Calculated properties

Compound, Method, Remark, Result
a single Zr adatom at a close-packed step of Mo(110), RPBE, the same calculation in r2SCAN+rVV10 missed its lab check on barriers, "hopping barrier on the upper terrace 0.269 eV; hopping barrier along the step's foot 0.453 eV; barrier for descending the step by a hop, from its upper edge 1.331 eV; Ehrlich-Schwoebel barrier by a hop (descent saddle less terrace saddle) 1.414 eV; barrier for descending the step by exchange, from its upper edge 0.873 eV; Ehrlich-Schwoebel barrier by exchange (descent saddle less terrace saddle) 0.956 eV"
a single Ag adatom at an A step (with a square microfacet) of Al(111), r2SCAN+rVV10, this method missed its lab check on barriers, "hopping barrier on the upper terrace 0.091 eV; hopping barrier along the step's foot 0.375 eV; barrier for descending the step by a hop, from its upper edge 0.151 eV; Ehrlich-Schwoebel barrier by a hop (descent saddle less terrace saddle) 0.011 eV; barrier for descending the step by exchange, from its upper edge 0.041 eV; Ehrlich-Schwoebel barrier by exchange (descent saddle less terrace saddle) -0.099 eV"
a single Cr adatom at an A step (with a square microfacet) of Pt(111), RPBE, the same calculation in r2SCAN+rVV10 missed its lab check on barriers, "hopping barrier on the upper terrace 0.144 eV; hopping barrier along the step's foot 0.606 eV; barrier for descending the step by a hop, from its upper edge 0.383 eV; Ehrlich-Schwoebel barrier by a hop (descent saddle less terrace saddle) 0.241 eV; barrier for descending the step by exchange, from its upper edge 0.208 eV; Ehrlich-Schwoebel barrier by exchange (descent saddle less terrace saddle) 0.066 eV"
isolated Mg(ads) at step B (triangular microfacet) of Ti(0001), RPBE, the same calculation in r2SCAN+rVV10 missed its lab check on barriers, "hopping barrier on the upper terrace 0.078 eV; hopping barrier along the step's foot 0.098 eV; barrier for descending the step by a hop, from its upper edge 0.714 eV; Ehrlich-Schwoebel barrier by a hop (descent saddle less terrace saddle) 0.619 eV; barrier for descending the step by exchange, from its upper edge 0.616 eV; Ehrlich-Schwoebel barrier by exchange (descent saddle less terrace saddle) 0.521 eV"
a single Fe adatom at a close-packed step of V(110), RPBE, "the same calculation in r2SCAN+rVV10 missed its lab check on barriers; the adatom is metastable, as it's lower once it enters or rearranges the surface; the program warned about an electronic state; functionals disagree on its spin", hopping barrier on the upper terrace 0.231 eV; Ehrlich-Schwoebel barrier by a hop (descent saddle less terrace saddle) 1.049 eV; Ehrlich-Schwoebel barrier by exchange (descent saddle less terrace saddle) 0.087 eV
a single Rh adatom at a close-packed step of Ag(100), r2SCAN+rVV10, "this method missed its lab check on barriers; the adatom is metastable, as it's lower once it enters or rearranges the surface", "hopping barrier on the upper terrace 0.899 eV; hopping barrier along the step's foot 0.516 eV; barrier for descending the step by a hop, from its upper edge 1.199 eV; Ehrlich-Schwoebel barrier by a hop (descent saddle less terrace saddle) 0.302 eV; barrier for descending the step by exchange, from its upper edge 0.346 eV; Ehrlich-Schwoebel barrier by exchange (descent saddle less terrace saddle) -0.551 eV"
isolated Fe(ads) at step B (triangular microfacet) of Hf(0001), PBEsol, "the same calculation in r2SCAN+rVV10 missed its lab check on barriers; the adatom is metastable, as it's lower once it enters or rearranges the surface; a lower route may have been missed; functionals disagree on its spin", "hopping barrier on the upper terrace 0.250 eV; barrier for descending the step by a hop, from its upper edge 1.500 eV"
lone Mg adatom at a square-microfaceted A step on Pd(111), RPBE, the same calculation in r2SCAN+rVV10 missed its lab check on barriers; the slab's magnetism may be an artefact, "hopping barrier on the upper terrace 0.072 eV; hopping barrier along the step's foot 0.317 eV; barrier for descending the step by a hop, from its upper edge 0.482 eV; Ehrlich-Schwoebel barrier by a hop (descent saddle less terrace saddle) 0.493 eV; barrier for descending the step by exchange, from its upper edge 0.341 eV; Ehrlich-Schwoebel barrier by exchange (descent saddle less terrace saddle) 0.352 eV"